Computed values

Crystal; Functional; Unrelaxed work of separation W_sep [J m⁻²]; Interface distance d [Å]; Contact work function [eV]; ΔE_vac on adding the sheet [eV]
monolayer phosphorene/VSe2; r²SCAN+rVV10; 0.318; 3.41; 5.20; -0.0737